DFT results

vdW-DF2 gives Cl2 adsorbed on bare Ru(0001) (coverage 0.99 per nm², reacted: split into 2 × Cl (on Ru), 1 Cl-Cl bond opened) a shortest bond from adsorbate Cl to surface Ru of 2.59 Å.